## reaction Mo(PhEt)2* → Mo(cyclo[C(CHCH3)CHCHCHCHCH])(PhEt)* + H* on Mo(321) precovered with 7.8 H per nm², 1.67 nm² cell, PhEt: ethylbenzene
RPBE//rev-vdW-DF2 results
remark: any barrier to entering the layer is left out
energy of the activated complex relative to the reactant in the gas phase: -0.77 eV

## second TS in the aqueous Cd-Te bond-breaking reaction between H$_{3}$PO$_{4}$ and the Cd(OH)(H$_{2}$O)$_{2}$-TeH cluster model of CdTe, 3 further explicit waters, etchant at 1 mol/L, a path on which the metal first binds the new group; at this point: Cd-O forms and Cd-Te breaks
B3LYP-D4/C-PCM results
Cd–Te_LG distance (LG: leaving group): 3.530 angstrom
imaginary-mode frequency ν$_{i}$ (magnitude): 60 1/cm
d(Cd–O) of the forming bond: 2.373 angstrom
angle θ between the incipient bond and the bond to the leaving group (LG): 69 deg

## non-polar orthorhombic (Pbcn) HfO2 with Si on 3.12% of the cation sites and Ce on 3.12% of the cation sites, stress-free, one quasi-random Hf30SiCeO64 cell
r²SCAN results
remark: not checked against measurements
total energy difference with respect to the polar Pca2_1 polymorph: 8.1 meV per formula unit

## a Si vacancy near the interface of Si2N2O on Si(001), 0.9 Å into the Si from interface 2, at a site bonded to 1 N + 1 O + 2 Si
HSE results
remark: one site in one model; the carrier is trapped on other atoms nearby; a broken-symmetry spin state; this method missed its lab check
effective Hubbard correlation energy U of the defect at charge 0: 0.66 eV

## polar orthorhombic (Pca21) Hf0.5Zr0.5O2 with Al on 3.12% of the cation sites and H on 1.56% of the anion sites, stress-free, one quasi-random Zr16Hf15AlO63H cell, uniform polarization reversal with oxygen crossing the cation planes, through Pbcm
GGA-PBEsol results
remark: the same calculation in r2SCAN+rVV10 missed its lab check; real films switch at far lower fields
intrinsic coercive field from max. dE/dP along the path, forward switching: 16.3 MV/cm
E$_{c}$ (intrinsic, max. path slope, backward): 13.3 MV/cm

## α-cristobalite SiO$_{2}$(101) slab bearing 4.9 single silanols (≡Si-OH) per square nanometer of surface, band of the bend of OH bonded to Si (mixed with the bend of CH bonded to two C and Ru; the 2nd highest in wavenumber of 3 such; one mode per cell) at the reacting site before the step O-Ru(C5H5)(CO)2* + H2O → O-Ru(OH)(CO)2* + CpH (earlier: RuCpEt(CO)2 binds at O-H and loses Et as C2H6), 1.6 nm² cell
r2SCAN+rVV10 results
remark: such values missed their lab check in r2SCAN+rVV10
harmonic frequency: 1009 1/cm
harmonic wavenumber ν̃ of the deuterated analogue (D instead of H): 785 1/cm

## m-HfO$_{2}$($\bar{1}$11) (hydroxylated, terminal OH 2.3/nm², bridging OH 2.3/nm²), ordered monolayer of the silanetriol C18H40O3Si (O-H* + R-Si(OH)3 → O-Si(OH)2R* + H2O, R = octadecyl), 4.58 molecules per nm², 2 per cell
optB88-vdW on rev-vdW-DF2 geometries results
remark: not checked against measurements; the silanes aren't cross-linked
SAM formation energy per molecule vs the unfunctionalized surface and gas-phase precursor (negative if exothermic): -3.10 eV

## 3C-SiC (space group F-43m), P on Si's site next to a vacancy of Si, 3C polytype, charge 0, spin 3/2, about Cs symmetry, nucleus: P with 4 C at 1.75 to 1.84 Å, part of the defect, 4.91 Å from the atom with the most spin
HSE results
remark: the isotropic part lacks core polarization
isotropic hfcc a(³¹P): -14.9 MHz
³¹P dipolar HFC A$_{dip}$ (A∥ = A$_{iso}$ + 2A_dip): -0.45 MHz

## a-InZnO (In:Zn = 2:1), O atom (bonded to 1 In and 3 Zn; 2.84 Å from the defect) at interstitial H (charge -1; as a hydroxyl; nearest metals In at 2.4 Å, In at 2.7 Å, In at 2.7 Å, In at 2.8 Å and Zn at 2.8 Å)
HSE06 on r2SCAN geometries results
remark: such values missed their lab check; a learned potential made the glass; the structure isn't a minimum in HSE06; it may ionize in a larger cell; metals trap two of the electrons, and in HSE06 such forms are almost never as stable as charge +1
¹⁷O C_Q: -2.02 MHz

## amorphous In-Ga-Zn-O (In:Ga:Zn = 2:3:1), Ga atom (bonded to 4 O; 2.59 Å from the defect) at interstitial H (charge +1; as a hydroxyl; nearest metals Ga at 2.4 Å, Ga at 2.6 Å, In at 2.7 Å, Ga at 2.8 Å and Ga at 3.0 Å)
r²SCAN results
remark: not checked against measurements; a learned potential made the glass; without the cell's charged background, about 0.2 eV higher per unit of positive charge; with the core hole its sign may differ
ΔE$_{B}$(Ga 1s, initial state) with respect to the pristine-film Ga average: 0.11 eV
initial-state Ga 1s core-level binding energy shift relative to the same atom in the defect-free structure: 0.03 eV

## β-Ga2O3 (space group C2/m), vanadium (V, which isn't a vacancy) on Ga's site, on the Ga site with 6 O neighbours at a mean 2.00 Å, net spin 0 μB at charge +2 and 1 μB at charge +1, in a metastable form at charge +2
DD-r2SCAN results
remark: the host also self-traps holes; such barriers missed their lab check, and real ones can be far lower
classical activation energy for hole capture at charge +1, from the CC diagram: 0.01 eV
Marcus hole-capture barrier, q = +1: 0.00 eV

## LiNbO3-type LiTaO$_{3}$, Ag$_{Li}$
r2SCAN with HSE06 band edges results
remark: less sure for a partly filled d or f shell; a charge may not be stable; the host's gap is unsure
transition level ε(+4/+3) measured from the VBM: 0.99 eV
transition level ε(+4/+3) measured down from the CBM: 4.45 eV
transition level ε(+3/+2) measured from the VBM: 1.16 eV
transition level ε(+3/+2) measured down from the CBM: 4.28 eV
transition level ε(+2/+1) measured from the VBM: 1.77 eV
transition level ε(+2/+1) measured down from the CBM: 3.67 eV